First-principles data

Compound	Space group	System	Functional	Remark	Result
post-reaction complex of the ligand exchange Ga(CH3)3 + AlI3 → Ga(CH3)2I + Al(CH3)I2 in the gas phase	-	in the singlet electronic state	PW6B95-D3(BJ)//ωB97X-D3(BJ)	not checked against measurements	ΔH(298 K) relative to separated reactants -136.5 kJ/mol
aqueous-phase reaction of HF2⁻ with SiH(OH)2-SiH3 (Si cluster model) that breaks the Si-Si bond	-	3 additional explicit water molecules, 1 M etchant, associative mechanism	ωB97M-V/SMD//B3LYP-D4	this method missed its lab check; the change with temperature is unreliable	activation free energy at 80 °C (largest rise from the reactants or any earlier minimum) 61.1 kJ/mol; per-bond log10 TST rate (rate in s⁻¹) for 1 M etchant at T = 80 °C 3.8
Si–Se pair (neutral atoms, isolated)	-	ΔE = E_pair − ΣE_atom, lowest electronic state identified	scalar-relativistic ωB97M-V	not checked against measurements	E_int at R = 1.8 Å -4.346 eV; E_int at R = 2 Å -5.523 eV
LaRhZn	Pnma	r2SCAN structure, axes b < a < c	r2SCAN + spin-orbit coupling + Boltzmann transport with a constant mean free path	the same calculation in r2SCAN missed its lab check; a component's sign depends on the scattering that is assumed; so anisotropic that a polycrystal's value can lie far from the mean	295 K ordinary Hall coeff. (low field, B along a, − for electrons, + for holes) -7.61 ×10⁻¹⁰ m³/C; ordinary low-field Hall coefficient R_H for B ∥ b at 295 K (negative for electrons) -1.79 ×10⁻¹⁰ m³/C; weak-field ordinary Hall constant at 295 K for a c-axis field (positive if hole-like) -0.411 ×10⁻¹⁰ m³/C; directionally averaged low-field Hall coefficient R_0 at T = 295 K -3.27 ×10⁻¹⁰ m³/C